Simulation summary

We ran r2SCAN on Fe3Al2Si3 (P-4n2) and found that its formation energy is -0.16 eV per atom.